With DFT (r2SCAN), we obtain for Hf3CoRh2Bi3 in Pnma a volumetric mass density of 12.85 g/cm³, a signed distance to the hull of all other phases (positive above) of 291 meV per atom, an E_coh per atom of 4.92 eV/atom and a D(E_F) of 0.34 per eV per atom.
Calculations on LiNi12O13 in R-3m with DFT (r2SCAN) yield a volumetric mass density of 6.57 g/cm³, a signed distance to the hull of all other phases (positive above) of 17 meV per atom, an E_coh per atom of 4.84 eV/atom and a D(E_F) of 0.18 per eV per atom.
Experiment gives Ag2HgGeS4 (orthorhombic) a density of 5.629 g/cm³ (X-ray density). With r²SCAN+rVV10, we obtain for Ag2HgGeS4 in I-4 a volumetric mass density of 5.61 g/cm³, a signed distance to the hull of all other phases (positive above) of 5 meV per atom and an E_coh per atom of 3.21 eV/atom.
Calculations on Bi2Pd3Au4Te6 in P-3m1 with DFT (r2SCAN) yield a volumetric mass density of 10.25 g/cm³, a signed distance to the hull of all other phases (positive above) of 120 meV per atom, an E_coh per atom of 3.07 eV/atom and a D(E_F) of 0.59 per eV per atom.